When Ta2VSe2S4 [Cm] is calculated with r2SCAN+rVV10, the total magnetic moment per atom is 0.00 μB per atom.
When Mo2Si2Te7 [C2] is calculated with r2SCAN+rVV10, the total magnetic moment per atom is 0.00 μB per atom.